DFT results

PBEsol+DMFT run on GdCo2B2C in I4/mmm, (100) surface, 3.5 Å film finished: largest screened d-shell local moment in the paramagnetic phase = 0.341 μB, maximum short-time (τ = 0) d-shell moment = 1.449 μB, quasiparticle mass enhancement = 1.535
PBEsol+DMFT run on gold copper fluoride (AuCuF6) in P21/c, (010)-oriented surface, 5.5 Å thin film finished: largest screened d-shell local moment in the paramagnetic phase = 0.975 μB, maximum short-time (τ = 0) d-shell moment = 1.036 μB
PBEsol+DMFT run on Zr-Nb-Mn compound ZrNb4Mn5 in P4/mmm, (101)-oriented surface, 6.0 Å thin film finished: largest screened d-shell local moment in the paramagnetic phase = 3.706 μB, maximum short-time (τ = 0) d-shell moment = 3.821 μB
PBEsol+DMFT run on half-Heusler TiPtGe in F-43m finished: largest screened d-shell local moment in the paramagnetic phase = 0.030 μB, maximum short-time (τ = 0) d-shell moment = 1.573 μB
PBEsol+DMFT run on Sc2FeZnB in C2/m finished: largest screened d-shell local moment in the paramagnetic phase = 0.584 μB, maximum short-time (τ = 0) d-shell moment = 1.824 μB, quasiparticle mass enhancement = 1.356
PBEsol+DMFT run on zirconium palladium silicide (ZrPdSi) in Pnma finished: largest screened d-shell local moment in the paramagnetic phase = 0.020 μB, maximum short-time (τ = 0) d-shell moment = 0.796 μB
PBEsol+DMFT run on Ti3InS6 in P-3m1, neutral S interstitial, 30-atom cell finished: largest screened d-shell local moment in the paramagnetic phase = 0.107 μB, maximum short-time (τ = 0) d-shell moment = 1.483 μB
PBEsol+DMFT run on Pd-Al compound PdAl in P213, substitutional Cr impurity at the Al site (Cr_Al), 1-in-16 replacement finished: largest screened d-shell local moment in the paramagnetic phase = 4.164 μB, maximum short-time (τ = 0) d-shell moment = 4.278 μB